DFT results

MnAu2 [I4/mmm, tetragonal] by DFT (r2SCAN) → density of states within about 0.2 eV of the Fermi level 0.319 states/eV per atom, spin polarisation near the Fermi level -14.46 %, largest spin moment on one atom 4.213 μB; vs experiment: ordered moment = 3.04 μB (tetragonal, for Mn, 290 K)
In2Ga2AlAs5 [Imm2, orthorhombic] by DFT (r2SCAN) (remark: doubtful) → mean electronic relative permittivity 11.22, long-wavelength refractive index (mean over directions) 3.349
HfPb [Cmcm, orthorhombic] by DFT (LDA) → volume 23.3 Å³/atom
W10CuAg [Immm, orthorhombic] by DFT (r2SCAN) → density 17.58 g/cm³, mean distance to the nearest neighbour 2.683 Å, lattice constant a 4.524 Å, lattice constant b 9.081 Å, lattice constant c 9.243 Å, mean distance from Ag to its 14 nearest neighbours 2.951 Å
MnFeAl3 [Cmcm, orthorhombic] by AM05 (remark: doubtful: it includes the strain energy of another functional's geometry) → formation energy -0.28 eV/atom
BiAlTe3 [P2_1/m, monoclinic] by SOGGA → lowest optical phonon at the zone centre (negative if imaginary) 21.07 cm⁻¹
Tl2HgSiSe4 [I-42m], +3% biaxial strain in the (100) plane, other dimensions held by DFT (r2SCAN) → calculated band gap 1.37 eV
ZnPbP2 [I-42d, tetragonal], biaxially strained by +3% in the (001) plane by HISS → calculated band gap 0.71 eV
CdHgSTe [Cm, monoclinic] by DFT (r2SCAN) → volume 30.2 Å³/atom
Ti2TaAl5 [Pmm2, orthorhombic] by hybrid DFT (HSE06) → calculated band gap 0.00 eV
Nb7Ir [I4/mmm, tetragonal], same cell size and shape as V7Ir by DFT (LDA) → calculated band gap 0.00 eV
Mg2Zn2S3Se [Pm, monoclinic], under uniaxial strain of -0.8% in the [010] direction by DFT (r2SCAN) → lattice constant a 6.462 Å, lattice constant b 3.929 Å, lattice constant c 6.889 Å, density 3.366 g/cm³, mean distance to the nearest neighbour 2.376 Å, shortest distance from Se to its first shell of neighbours 2.441 Å